DFT results

- orthorhombic ordered Cd₀.₈Zn₀.₂Te [#44]: HSE06@PBE calculated band gap 1.32 eV [experimental value: Cd0.8Zn0.2Te (alloy, F-43m): optical gap 1.57 eV (300 K, transmission cut-on energy, optical transmission)]
- SnPtS4 [P2/m], +1% biaxial strain in the (100) plane: PBE0@PBE calculated band gap 1.79 eV
- tetragonal Ir₂Pd₂AlAs [#99]: PBE calculated band gap 0.00 eV
- rhombohedral LaGa₃B₄O₁₂ [#155], using the LaSc₃B₄O₁₂ cell parameters: HSE06 calculated band gap 4.93 eV